Computed values

1. HgZnSe<sub>2</sub> (110) surface [I-42d], d<sub>slab</sub> = 10.4 Å: DFT-LDA computed minimum direct band gap 0.810 eV
2. iridium monosilicide (010) surface [P2<sub>1</sub>/c], d<sub>slab</sub> = 6.8 Å: HISS computed band gap 0.00 eV
3. UB<sub>2</sub>C (001) surface [Pmma], d<sub>slab</sub> = 4.1 Å: r²SCAN mean density of states in a window of roughly ±0.2 eV centred on E<sub>F</sub> 1.083 states/eV per atom
4. WMoC2 [Imm2], (100) surface, 5.8 Å film: r²SCAN+rVV10 mean density of states in a window of roughly ±0.2 eV centred on E<sub>F</sub> 0.512 states/eV per atom
5. CsRbOsO<sub>4</sub> [I-4]: HSE average volume per atom 27.8 A^3/atom
6. InAl<sub>2</sub>P<sub>2</sub>Sb [Cm], Se replacing P (next to 2 Al and 2 In), x_Se = 12.5%: r²SCAN a 13.57 Å, lattice constant b 4.209 Å, c lattice constant 5.831 Å, ⟨d⟩ from the doped site to its 4 NNs 2.634 Å, relative variation of the volume per atom 1.483 %
7. Ba<sub>3</sub>LaIn<sub>4</sub> [P4/mmm]: GGA-PBEsol average volume per atom 34.6 A^3/atom
8. LaRhGa, (10-10) slab, film thickness ~12 Å, plane indexed on the ordered lattice, Zr replacing the outermost La atoms: HSE12s mean density of states in a window of roughly ±0.2 eV centred on E<sub>F</sub> 0.510 states/eV per atom
9. TiMnO4 [Cccm], neutral H interstitial, 36-atom cell, from the pure elements: GGA-PBEsol energy of formation 1.61 eV
10. BaCrO4 [Pnma], (100) surface, 9.0 Å film: r²SCAN surface energy per unit area 0.54 J/m²
11. 6R-calcium disilicide: GGA-PBEsol mean density of states in a window of roughly ±0.4 eV centred on E<sub>F</sub> 0.195 states/eV per atom
12. RaAg<sub>2</sub>SiSe<sub>4</sub> (100) surface [I222], d<sub>slab</sub> = 10.3 Å: GGA-PBEsol (remark: doubtful: the cells may differ in a second way, such as a distortion that only some of them made, so their differences needn't come from the stated change) ionization energy 4.71 eV